Computed values

crystal	symmetry	functional	remark	result
RhF2	P21/c	r²SCAN	-	bulk modulus B$_{0}$ 69 GPa
AgNiF$_{4}$	I4$_{1}$md, tetragonal	r²SCAN	-	ΔE$_{f}$ -1.8 eV per atom
VOSe	P2$_{1}$/c, monoclinic	r2SCAN+rVV10	the magnetic order is undecided	largest atomic magnetic moment 1.00 μB; magnetization 0.24 T; magnetic energy difference ΔE = E$_{other}$ − E$_{FM}$ (lowest-energy other order) -1 meV per magnetic atom
Ti(CO3)2	P63/mmc	r2SCAN+rVV10	-	computed smallest valence-to-conduction band separation at the same k-point 1.19 eV
Rb$_{3}$Cu$_{4}$F$_{12}$	Im$\bar{3}$m, cubic	GGA-PBEsol	-	mean atomic volume 13 Å3/atom
InZrSbO$_{6}$	P321, trigonal	r2SCAN+rVV10	-	mean atomic volume 12 Å3/atom
Be$_{3}$In$_{2}$O$_{4}$	Cmm2, orthorhombic	r²SCAN	-	ΔE$_{f}$ -2.3 eV per atom
LaAlGe$_{3}$	R3m, rhombohedral	r²SCAN	-	ΔE$_{f}$ -0.5 eV per atom